Relaxed structures from a DFT study of one Sc atom on free-standing monolayer h-BN with a 21.8° tilt boundary of pentagons and heptagons, with N-N bonds

They can include metastable forms and reference structures, such as a clean host or a free molecule. Learned potentials proposed many of the starting structures, and made any amorphous part.

A slab (B48N48Sc, net moment 1 μB), relaxed in r2SCAN+rVV10:
97
Lattice="13.253 0 0 0 19.338 0 0 0 14" pbc="T T F"
N 2.38 8.492 4.947
N 8.985 8.494 4.933
N 2.38 10.846 4.948
N 8.985 10.844 4.932
B 0.981 8.839 4.976
B 7.589 8.838 5.016
B 3.209 9.669 5.015
B 9.82 9.669 4.974
B 0.981 10.499 4.976
B 7.589 10.5 5.015
N 4.648 9.669 5.249
N 11.267 9.669 5.165
B 9.474 7.233 5.307
N 6.598 7.865 5.323
N 13.23 7.873 5.256
B 11.816 8.253 5.278
B 11.816 11.086 5.277
N 6.598 11.473 5.322
N 13.23 11.466 5.255
B 9.474 12.105 5.306
N 10.906 7.099 5.435
B 2.86 7.241 5.372
B 5.192 8.255 5.372
B 5.192 11.083 5.371
B 2.86 12.097 5.372
N 10.906 12.239 5.434
B 0.463 6.518 5.537
B 0.462 12.82 5.536
N 1.884 6.212 5.629
N 8.501 6.2 5.576
B 7.082 6.503 5.579
N 4.285 7.107 5.553
N 4.285 12.231 5.552
B 7.082 12.835 5.578
N 1.884 13.126 5.628
N 8.501 13.138 5.574
B 11.367 5.752 5.71
B 11.367 13.586 5.708
N 12.778 5.46 5.772
B 4.75 5.764 5.847
B 4.75 13.574 5.846
N 12.778 13.879 5.77
B 8.978 4.884 5.907
N 6.154 5.444 5.88
N 6.154 13.895 5.879
B 8.978 14.455 5.905
N 10.411 4.683 5.955
B 2.362 4.911 6.025
B 2.361 14.428 6.025
N 10.411 14.656 5.952
B 13.247 4.143 6.133
N 3.798 4.702 6.113
N 3.798 14.636 6.112
B 13.247 15.195 6.131
N 8.039 3.811 6.176
B 6.626 4.097 6.17
B 6.626 15.241 6.169
N 8.038 15.528 6.174
N 1.402 3.856 6.302
N 1.402 15.482 6.301
N 12.306 3.111 6.42
B 10.885 3.392 6.375
B 10.885 15.947 6.372
N 12.306 16.228 6.417
B 8.522 2.489 6.539
N 5.695 3.033 6.479
B 4.278 3.39 6.469
B 4.278 15.948 6.469
N 5.695 16.305 6.478
B 8.522 16.849 6.537
N 7.625 1.336 6.729
B 6.202 1.658 6.716
N 9.938 2.363 6.734
B 1.857 2.541 6.703
B 1.857 16.798 6.703
N 9.938 16.976 6.732
B 6.202 17.68 6.715
N 7.625 18.002 6.728
N 3.289 2.4 6.811
N 3.289 16.938 6.812
B 8.252 0 6.969
N 5.158 0.714 6.969
B 3.78 1.107 7.04
N 0.906 1.411 6.98
N 0.905 17.928 6.98
B 3.78 18.231 7.04
N 5.158 18.624 6.97
B 1.477 0 7.095
B 12.75 1.903 7.089
B 12.75 17.435 7.088
N 2.907 0 7.191
N 9.637 0 7.437
B 10.449 1.211 7.421
B 10.449 18.126 7.42
N 11.796 1.265 7.918
N 11.796 18.072 7.918
Sc 12.752 -0.001 9.068
